Computed values

crystal  space group  system  functional  result
TiCo3  I4/mmm  -  PBEsol  crystallographic density Dx 8.418 g/cc; lattice parameter along the a axis 3.537 Å; mean separation ⟨d⟩ between titanium and its 12 closest neighbors 2.503 Å
Ga2AlInPAs3  Pmm2  2 + 2 superlattice  HSE06  crystallographic density Dx 4.753 g/cc; mean nearest-neighbour distance 2.440 Å; lattice parameter along the a axis 4.039 Å; b 16.20 Å; lattice parameter c 5.733 Å; mean separation ⟨d⟩ between aluminum and its 4 closest neighbors 2.442 Å
Al2PtPdLaAg  P2/m  (1,1) superlattice  r2SCAN  crystallographic density Dx 8.578 g/cc; mean nearest-neighbour distance 2.688 Å; lattice parameter along the a axis 7.057 Å; b 4.377 Å; lattice parameter c 7.549 Å; β angle of the conventional unit cell 90.16 deg
PbSnO2  P4mm  (1,1) superlattice  r2SCAN+D3(BJ)  crystallographic density Dx 8.052 g/cc; mean nearest-neighbour distance 2.234 Å; lattice parameter along the a axis 3.877 Å; lattice parameter c 4.910 Å; mean separation ⟨d⟩ between tin and its 4 closest neighbors 2.196 Å; mean separation ⟨d⟩ between lead and its 4 closest neighbors 2.346 Å
Cu2LaCaSi2Ge2  Cm  (2,2) superlattice  r2SCAN  crystallographic density Dx 5.572 g/cc; mean nearest-neighbour distance 2.580 Å; lattice parameter along the a axis 17.35 Å; b 4.270 Å; lattice parameter c 8.168 Å; β angle of the conventional unit cell 90.05 deg
NiAg  Cmmm  -  PBEsol  crystallographic density Dx 10.24 g/cc; mean nearest-neighbour distance 2.518 Å; lattice parameter along the a axis 5.608 Å; b 14.17 Å; lattice parameter c 2.720 Å; mean separation ⟨d⟩ between nickel and its 11 closest neighbors 2.580 Å
Ni4Pt2FeMn  P-4m2  (1,1) superlattice  r2SCAN  crystallographic density Dx 12.25 g/cc; mean nearest-neighbour distance 2.577 Å; lattice parameter along the a axis 3.686 Å; lattice parameter c 7.342 Å; mean separation ⟨d⟩ between iron and its 12 closest neighbors 2.582 Å; mean separation ⟨d⟩ between manganese and its 12 closest neighbors 2.624 Å
MnCrAsP  Pm  (1,1) superlattice  PBEsol  crystallographic density Dx 6.900 g/cc; mean nearest-neighbour distance 2.309 Å; lattice parameter along the a axis 5.413 Å; b 3.135 Å; lattice parameter c 6.036 Å; β angle of the conventional unit cell 90.25 deg